DFT results

Within HSE06-D3(BJ)//r2SCAN+rVV10 with a CCSD(T) cluster correction, the etch step (*O)2SiF2 + HF(g) + iPrOH(g) → (*O)SiF3 + *OH + CH3(CH(CH3)(OH))(g) (HF breaking the Si-O back bond, with iPrOH as the proton's relay; once the site has reacted with 1 HF) on amorphous SiO<sub>2</sub> with a surface OH density of 4.1 nm⁻² (cleavage of the 1.61 Å bond of the Si initially coordinated by F at 1.57 and 1.58 Å and O at 1.60 and 1.61 Å, cell area 1.45 nm²) (remark: not checked against measurements; one patch of a glass that a learned potential made; one site of one small amorphous model; the surface is metastable, as it has a lower form) is found to have a simultaneous adsorption energy of both reactant molecules (below zero when bound) of -1.39 eV, a ΔE<sub>rxn</sub> with reactants and products at infinite separation of -0.55 eV, an energy of reaction from infinitely separated reactants to surface-bound products prior to desorption of -1.23 eV and an E<sub>des</sub> of the gaseous product of 0.67 eV.